Q: What does r2SCAN+rVV10 give for Bi$_{2}$Fe$_{4}$O$_{9}$ (Pbam)?
A: The elongation of the Wulff shape is 1.19, the flatness of the crystal's equilibrium form is 1.02, the fraction of the Wulff shape covered by the predominant {hkl} family is 32 %, the Wulff-averaged surface energy is 1.118 J m-2, the 5 nm particle formation energy is -1.472 eV/atom and the sphericity Ψ of the equilibrium particle shape is 0.94.

Q: What does r²SCAN give for MgZrN$_{2}$ (I4$_{1}$/amd)?
A: The elongation of the Wulff shape is 1, the flatness of the crystal's equilibrium form is 1.01, the fraction of the Wulff shape covered by the predominant {hkl} family is 42 %, the Wulff-averaged surface energy is 1.35 J m-2, the 5 nm particle formation energy is -1.473 eV/atom and the sphericity Ψ of the equilibrium particle shape is 0.85.

Task: estimate the r²SCAN result for Fe13Zn3 (Amm2).
Answer: elongation of the Wulff shape 1.04, flatness of the crystal's equilibrium form 1.02, Wulff-averaged surface energy 2.081 J m-2, 5 nm particle formation energy 0.217 eV/atom and sphericity Ψ of the equilibrium particle shape 0.95

Q: What does r²SCAN give for Ba$_{5}$In$_{5}$O$_{12}$ (P$\bar{1}$) (remark: with most of the surface rearranged)?
A: The elongation of the Wulff shape is 1.19, the flatness of the crystal's equilibrium form is 1.361, the fraction of the Wulff shape covered by the predominant {hkl} family is 32 %, the Wulff-averaged surface energy is 0.51 J m-2, the 5 nm particle formation energy is -2.149 eV/atom and the sphericity Ψ of the equilibrium particle shape is 0.87.

Task: estimate the r2SCAN+rVV10 result for Y2BiO2 (I4/mmm).
Answer: elongation of the Wulff shape 1, flatness of the crystal's equilibrium form 1.053, fraction of the Wulff shape covered by the predominant {hkl} family 38 %, Wulff-averaged surface energy 1.04 J m-2, 5 nm particle formation energy -2.821 eV/atom and sphericity Ψ of the equilibrium particle shape 0.92

Task: estimate the r²SCAN result for ZrVSi (P4/nmm).
Answer: elongation of the Wulff shape 1, flatness of the crystal's equilibrium form 1.064, Wulff-averaged surface energy 2.30 J m-2, 5 nm particle formation energy -0.514 eV/atom and sphericity Ψ of the equilibrium particle shape 0.95

Task: estimate the r2SCAN+rVV10 result for strontium silicofluoride (R$\bar{3}$m).
Answer: elongation of the Wulff shape 1.7, flatness of the crystal's equilibrium form 1, fraction of the Wulff shape covered by the predominant {hkl} family 72 %, Wulff-averaged surface energy 0.53 J m-2, 5 nm particle formation energy -3.811 eV/atom and sphericity Ψ of the equilibrium particle shape 0.87

Task: estimate the r²SCAN result for Sc$_{5}$Ni$_{2}$Ga$_{5}$ (C2/m).
Answer: elongation of the Wulff shape 1.1, flatness of the crystal's equilibrium form 1.1, fraction of the Wulff shape covered by the predominant {hkl} family 29 %, Wulff-averaged surface energy 1.448 J m-2, 5 nm particle formation energy -0.455 eV/atom and sphericity Ψ of the equilibrium particle shape 0.95

Q: What does r²SCAN give for Zr3Al2 (P42/mnm)?
A: The elongation of the Wulff shape is 1, the flatness of the crystal's equilibrium form is 1.04, the fraction of the Wulff shape covered by the predominant {hkl} family is 24 %, the Wulff-averaged surface energy is 1.84 J m-2, the 5 nm particle formation energy is -0.155 eV/atom and the sphericity Ψ of the equilibrium particle shape is 0.98.

Q: What does r²SCAN give for Y12Re5C15 (P-62m)?
A: The elongation of the Wulff shape is 1, the flatness of the crystal's equilibrium form is 1.26, the fraction of the Wulff shape covered by the predominant {hkl} family is 52 %, the Wulff-averaged surface energy is 1.585 J m-2, the 5 nm particle formation energy is -0.297 eV/atom and the sphericity Ψ of the equilibrium particle shape is 0.89.

Task: estimate the r²SCAN result for Nb5Pt3O (P63/mcm).
Answer: elongation of the Wulff shape 1, flatness of the crystal's equilibrium form 1.03, fraction of the Wulff shape covered by the predominant {hkl} family 26 %, Wulff-averaged surface energy 2.351 J m-2, 5 nm particle formation energy -0.683 eV/atom and sphericity Ψ of the equilibrium particle shape 0.98

Q: What does r²SCAN give for V$_{4}$Ni$_{5}$ (I4/mmm)?
A: The elongation of the Wulff shape is 1, the flatness of the crystal's equilibrium form is 1.04, the Wulff-averaged surface energy is 2.38 J m-2 and the 5 nm particle formation energy is 0.100 eV/atom.

Task: estimate the r²SCAN result for CaScAs (I4/mmm).
Answer: elongation of the Wulff shape 1, flatness of the crystal's equilibrium form 1.508, fraction of the Wulff shape covered by the predominant {hkl} family 44 %, Wulff-averaged surface energy 0.73 J m-2, 5 nm particle formation energy -0.981 eV/atom and sphericity Ψ of the equilibrium particle shape 0.88

Task: estimate the r2SCAN+rVV10 result for MoAl12 (Im-3).
Answer: elongation of the Wulff shape 1, flatness of the crystal's equilibrium form 1, fraction of the Wulff shape covered by the predominant {hkl} family 49 %, Wulff-averaged surface energy 1.39 J m-2, 5 nm particle formation energy 0.074 eV/atom and sphericity Ψ of the equilibrium particle shape 0.97

Q: What does r2SCAN+rVV10 give for NiAs-type scandium monotelluride (P6$_{3}$/mmc)?
A: The elongation of the Wulff shape is 1.15, the flatness of the crystal's equilibrium form is 1, the fraction of the Wulff shape covered by the predominant {hkl} family is 45 %, the Wulff-averaged surface energy is 0.861 J m-2, the 5 nm particle formation energy is -1.188 eV/atom and the sphericity Ψ of the equilibrium particle shape is 0.94.

Task: estimate the r2SCAN+rVV10 result for NiSn$_{3}$ (P6$_{3}$/m).
Answer: elongation of the Wulff shape 1.12, flatness of the crystal's equilibrium form 1, fraction of the Wulff shape covered by the predominant {hkl} family 39 %, Wulff-averaged surface energy 0.66 J m-2, 5 nm particle formation energy 0.130 eV/atom and sphericity Ψ of the equilibrium particle shape 0.95

Q: What does r²SCAN give for Cd$_{2}$Ir$_{2}$O$_{7}$ (Fd$\bar{3}$m)?
A: The elongation of the Wulff shape is 1, the flatness of the crystal's equilibrium form is 1, the Wulff-averaged surface energy is 1.383 J m-2 and the 5 nm particle formation energy is -0.911 eV/atom.

Q: What does r2SCAN+rVV10 give for CuSbSe (Pnma)?
A: The elongation of the Wulff shape is 1.15, the flatness of the crystal's equilibrium form is 1.031, the fraction of the Wulff shape covered by the predominant {hkl} family is 23 %, the Wulff-averaged surface energy is 0.52 J m-2, the 5 nm particle formation energy is -0.046 eV/atom and the sphericity Ψ of the equilibrium particle shape is 0.95.

Task: estimate the r2SCAN+rVV10 result for AgIn$_{3}$P$_{2}$Se$_{2}$ (P$\bar{4}$m2).
Answer: elongation of the Wulff shape 1, flatness of the crystal's equilibrium form 2.23, fraction of the Wulff shape covered by the predominant {hkl} family 41 %, Wulff-averaged surface energy 0.56 J m-2 and 5 nm particle formation energy -0.289 eV/atom

Task: estimate the r2SCAN+rVV10 result for KAg$_{2}$PS$_{4}$ (I$\bar{4}$2m).
Answer: elongation of the Wulff shape 1, flatness of the crystal's equilibrium form 1.021, fraction of the Wulff shape covered by the predominant {hkl} family 47 %, Wulff-averaged surface energy 0.37 J m-2, 5 nm particle formation energy -0.525 eV/atom and sphericity Ψ of the equilibrium particle shape 0.90

Q: What does r2SCAN+rVV10 give for zinc tin diarsenide (P$\bar{4}$m2)?
A: The elongation of the Wulff shape is 1, the flatness of the crystal's equilibrium form is 1.21, the fraction of the Wulff shape covered by the predominant {hkl} family is 31 %, the Wulff-averaged surface energy is 0.82 J m-2, the 5 nm particle formation energy is -0.087 eV/atom and the sphericity Ψ of the equilibrium particle shape is 0.96.

Task: estimate the r²SCAN result for Zr3C2Bi (P63/mmc).
Answer: elongation of the Wulff shape 1, flatness of the crystal's equilibrium form 1.648, fraction of the Wulff shape covered by the predominant {hkl} family 52 %, Wulff-averaged surface energy 1.29 J m-2, 5 nm particle formation energy -0.669 eV/atom and sphericity Ψ of the equilibrium particle shape 0.87

Q: What does r²SCAN give for Zr$_{3}$AlC$_{2}$ MAX phase?
A: The elongation of the Wulff shape is 1.07, the flatness of the crystal's equilibrium form is 1, the fraction of the Wulff shape covered by the predominant {hkl} family is 49.1 %, the Wulff-averaged surface energy is 2.02 J m-2, the 5 nm particle formation energy is -0.593 eV/atom and the sphericity Ψ of the equilibrium particle shape is 0.93.

Task: estimate the r2SCAN+rVV10 result for CuSnF$_{6}$ (P$\bar{1}$).
Answer: elongation of the Wulff shape 1.195, flatness of the crystal's equilibrium form 1.16, fraction of the Wulff shape covered by the predominant {hkl} family 38 %, Wulff-averaged surface energy 0.42 J m-2, 5 nm particle formation energy -2.362 eV/atom and sphericity Ψ of the equilibrium particle shape 0.81

Task: estimate the r2SCAN+rVV10 result for KPr2AgS4 (Cmcm).
Answer: elongation of the Wulff shape 1.039, flatness of the crystal's equilibrium form 1.05, fraction of the Wulff shape covered by the predominant {hkl} family 52 %, Wulff-averaged surface energy 0.63 J m-2, 5 nm particle formation energy -1.692 eV/atom and sphericity Ψ of the equilibrium particle shape 0.88

Task: estimate the r²SCAN result for Sc$_{3}$Ge (P4$_{2}$/n).
Answer: elongation of the Wulff shape 1, flatness of the crystal's equilibrium form 1, fraction of the Wulff shape covered by the predominant {hkl} family 27 %, Wulff-averaged surface energy 1.306 J m-2, 5 nm particle formation energy -0.349 eV/atom and sphericity Ψ of the equilibrium particle shape 0.96

Task: estimate the r2SCAN+rVV10 result for Sc$_{3}$Te (Cmcm).
Answer: elongation of the Wulff shape 1.04, flatness of the crystal's equilibrium form 1.073, fraction of the Wulff shape covered by the predominant {hkl} family 36 %, Wulff-averaged surface energy 1.15 J m-2, 5 nm particle formation energy -0.485 eV/atom and sphericity Ψ of the equilibrium particle shape 0.95

Task: estimate the r²SCAN result for NbSi (Pnma).
Answer: elongation of the Wulff shape 1.26, flatness of the crystal's equilibrium form 1.09, fraction of the Wulff shape covered by the predominant {hkl} family 44 %, Wulff-averaged surface energy 1.535 J m-2, 5 nm particle formation energy -0.394 eV/atom and sphericity Ψ of the equilibrium particle shape 0.90

Q: What does r²SCAN give for Ba2Nb5O9 (P4/mmm)?
A: The elongation of the Wulff shape is 1, the flatness of the crystal's equilibrium form is 1.194, the fraction of the Wulff shape covered by the predominant {hkl} family is 40 %, the Wulff-averaged surface energy is 1.35 J m-2, the 5 nm particle formation energy is -2.665 eV/atom and the sphericity Ψ of the equilibrium particle shape is 0.88.

Q: What does r²SCAN give for Zr3GaO (Cmcm)?
A: The elongation of the Wulff shape is 1.11, the flatness of the crystal's equilibrium form is 1.071, the fraction of the Wulff shape covered by the predominant {hkl} family is 33 %, the Wulff-averaged surface energy is 1.75 J m-2, the 5 nm particle formation energy is -1.267 eV/atom and the sphericity Ψ of the equilibrium particle shape is 0.94.

Q: What does r²SCAN give for Zr2NbSi2 (P4/mbm)?
A: The elongation of the Wulff shape is 1, the flatness of the crystal's equilibrium form is 1.02, the fraction of the Wulff shape covered by the predominant {hkl} family is 40 %, the Wulff-averaged surface energy is 2.247 J m-2, the 5 nm particle formation energy is -0.599 eV/atom and the sphericity Ψ of the equilibrium particle shape is 0.96.

Task: estimate the r²SCAN result for Sc$_{6}$FeAs$_{2}$ (P$\bar{6}$2m).
Answer: elongation of the Wulff shape 1.36, flatness of the crystal's equilibrium form 1, fraction of the Wulff shape covered by the predominant {hkl} family 50 %, Wulff-averaged surface energy 1.13 J m-2, 5 nm particle formation energy -0.560 eV/atom and sphericity Ψ of the equilibrium particle shape 0.93